Calculated properties

Within r²SCAN-D4//ωB97X-D3(BJ), the reactant complex of the gas-phase insertion Al(CH3CH(CH3)O)(CH3)2 + SiH2 → Al(CH3CH(CH3)O)(SiH2CH3)(CH3) (singlet) (remark: not checked against measurements) is found to have an enthalpy change from the free reactants at 298 K of -80.5 kJ/mol.

Within r²SCAN-D4//ωB97X-D3(BJ), the reactant complex (RC) for the abstraction HfI4(g) + H(g) → HfI3(g) + HI(g) (doublet) (remark: not checked against measurements; strong spin-orbit coupling is left out) is found to have an enthalpy change from the free reactants at 298 K of -44.7 kJ/mol.

the product adduct in the gas-phase ligand-exchange reaction of MoF6 with AlCl3 to give MoClF5 and AlCl2F (singlet) was studied in PW6B95-D3(BJ)//ωB97X-D3(BJ) (remark: not checked against measurements), where its enthalpy change from the free reactants at 298 K equals -77.0 kJ/mol.

Within r²SCAN-D4//ωB97X-D3(BJ), an intermediate of the gas-phase ligand exchange Co(tmeda)Cl2 + AlH3 → CoH(tmeda)Cl + AlH2Cl (quartet, with both the old and the new bonds; tmeda: tetramethylethylenediamine) (remark: not checked against measurements) is found to have an enthalpy change from the free reactants at 298 K of -126.9 kJ/mol.

Within r²SCAN-D4//ωB97X-D3(BJ), the reactant complex of the gas-phase oxidative addition Rh(acac)(cod) + HCl → RhH(acac)(cod)Cl (singlet; acac: acetylacetonate, cod: 1,5-cyclooctadiene) (remark: not checked against measurements) is found to have an enthalpy change from the free reactants at 298 K of -32.6 kJ/mol.

the reactant complex of the gas-phase oxidative addition Ir(Me-amd)(CO)2 + HCl → IrH(Me-amd)Cl(CO)2 (singlet; Me-amd: N,N'-dimethylacetamidinate) was studied in r²SCAN-D4//ωB97X-D3(BJ) (remark: not checked against measurements), where its enthalpy change from the free reactants at 298 K equals -40.9 kJ/mol.

the exit-channel complex of the gas-phase MoOF4 + SiCl3 → MoOF3 + SiCl3F abstraction (doublet) was studied in ωB97M-V//ωB97X-D3(BJ) (remark: not checked against measurements), where its enthalpy change from the free reactants at 298 K equals -273.1 kJ/mol.

Within ωB97M-V//ωB97X-D3(BJ), a reaction intermediate of MoO2F2 + Al(CH3)2Cl → MoO2ClF + Al(CH3)2F (ligand exchange, gas phase) (singlet, with both the old and the new bonds) (remark: not checked against measurements) is found to have an enthalpy change from the free reactants at 298 K of -97.9 kJ/mol.

the pre-reaction complex of the gas-phase reaction CH3CH2SH + Si(O)(OSiH3)3 → CH3CHSH + Si(OH)(OSiH3)3 (doublet; second reactant: a molecular model of a non-bridging oxygen, which is an Si-O radical; surface modeled: silica) was studied in r²SCAN-D4//ωB97X-D3(BJ) (remark: not checked against measurements), where its enthalpy change from the free reactants at 298 K equals -84.2 kJ/mol.

Within r²SCAN-D4//ωB97X-D3(BJ), the product adduct in the gas-phase ligand-exchange reaction of Ni(CH2CHCH2)2 with Si2H6 to give NiH(CH2CHCH2) and CH2CHCH2SiH2SiH3 (singlet) (remark: not checked against measurements) is found to have an enthalpy change from the free reactants at 298 K of -18.8 kJ/mol.

the product complex of the gas-phase ligand exchange RhCl(CO)2 + Al(N(CH3)2)3 → Rh(N(CH3)2)(CO)2 + Al(N(CH3)2)2Cl (singlet) was studied in PW6B95-D3(BJ)//ωB97X-D3(BJ) (remark: not checked against measurements), where its enthalpy change from the free reactants at 298 K equals -282.6 kJ/mol.

Within ωB97M-V//ωB97X-D3(BJ), the product complex of the gas-phase ligand exchange HfCl4 + AlI3 → HfCl3I + AlClI2 (singlet) (remark: not checked against measurements) is found to have an enthalpy change from the free reactants at 298 K of -83.7 kJ/mol.

the reactant complex of the gas-phase abstraction TaBr5 + CH3 → TaBr4 + CH3Br (doublet) was studied in r²SCAN-D4//ωB97X-D3(BJ) (remark: not checked against measurements; strong spin-orbit coupling is left out), where its enthalpy change from the free reactants at 298 K equals -19.9 kJ/mol.

the product complex of the gas-phase ligand exchange Al(CH3)2Cl + AlCl3 → Al(CH3)Cl2 + Al(CH3)Cl2 (singlet) was studied in PW6B95-D3(BJ)//ωB97X-D3(BJ) (remark: not checked against measurements), where its enthalpy change from the free reactants at 298 K equals -150.1 kJ/mol.

the encounter complex in the gas-phase protolytic reaction of RhF6 with HI yielding RhF5I and HF (quartet) was studied in r²SCAN-D4//ωB97X-D3(BJ) (remark: not checked against measurements), where its enthalpy change from the free reactants at 298 K equals -49.2 kJ/mol.

the pre-reaction complex of the gas-phase ligand exchange AlF3 + SiH2Cl2 → AlClF2 + SiH2ClF (singlet) was studied in PW6B95-D3(BJ)//ωB97X-D3(BJ) (remark: not checked against measurements), where its enthalpy change from the free reactants at 298 K equals -60.3 kJ/mol.

the reactant complex of the gas-phase ligand exchange NbF5 + Al(C2H5)3 → Nb(C2H5)F4 + Al(C2H5)2F (singlet) was studied in PBE0-D3(BJ)//ωB97X-D3(BJ) (remark: not checked against measurements), where its enthalpy change from the free reactants at 298 K equals -36.1 kJ/mol.

the product complex for the gas-phase protonolysis reaction MoOF4 + HCl → MoOClF3 + HF (singlet) was studied in PW6B95-D3(BJ)//ωB97X-D3(BJ) (remark: not checked against measurements), where its enthalpy change from the free reactants at 298 K equals -11.9 kJ/mol.

Within PBE0-D3(BJ)//ωB97X-D3(BJ), the reactant complex of the gas-phase reaction Si(CH3)3(N(CH3)2) + HOSiH2OSiH2OH → Si(CH3)3(OSiH2OSiH2OH) + HN(CH3)2 (singlet; path: proton relay through the neighboring OH; second reactant: a molecular model of a pair of neighbouring silanols; surface modeled: silica) (remark: not checked against measurements) is found to have an enthalpy change from the free reactants at 298 K of -53.9 kJ/mol.

the pre-reaction complex of the gas-phase oxidative addition Ru(CO)4 + H2O → RuH(OH)(CO)4 (singlet) was studied in PBE0-D3(BJ)//ωB97X-D3(BJ) (remark: not checked against measurements), where its enthalpy change from the free reactants at 298 K equals -24.8 kJ/mol.

the product complex of the gas-phase ligand exchange Mo(CH2CHCH2)Cp(CO)2 + Si2H6 → MoHCp(CO)2 + CH2CHCH2SiH2SiH3 (singlet) was studied in r²SCAN-D4//ωB97X-D3(BJ) (remark: not checked against measurements), where its enthalpy change from the free reactants at 298 K equals 2.7 kJ/mol.

the pre-reactive complex of the abstraction InCl3 + CH3 → InCl2 + CH3Cl in the gas phase (doublet) was studied in PBE0-D3(BJ)//ωB97X-D3(BJ) (remark: not checked against measurements), where its enthalpy change from the free reactants at 298 K equals -43.1 kJ/mol.

the pre-reaction complex of the gas-phase ligand exchange ScBr3 + Al(CH3)2Cl → ScBr2Cl + Al(CH3)2Br (singlet) was studied in r²SCAN-D4//ωB97X-D3(BJ) (remark: not checked against measurements), where its enthalpy change from the free reactants at 298 K equals -129.8 kJ/mol.

the product complex of the gas-phase protolysis Pt(CH2CHCH2)2 + HCOOH → Pt(CH2CHCH2)(HCOO) + CH3CHCH2 (singlet) was studied in r²SCAN-D4//ωB97X-D3(BJ) (remark: not checked against measurements), where its enthalpy change from the free reactants at 298 K equals -71.0 kJ/mol.